Computed values

compound & symmetry & method & result \\
\hline
Ac$_{3}$MnGa$_{2}$O$_{9}$ (actinium manganese gallium oxide) & C2/m & r2SCAN+U & formation enthalpy -3.02 eV atom⁻¹ \\
NdCu2Ge2 & I4/mmm & DFT-r2SCAN & abs. cross section per particle volume (small sphere in water, 400–700 nm) 16 μm²/μm³; abs. cross section per particle volume (small sphere in water, 700–1350 nm) 6.0 μm²/μm³ \\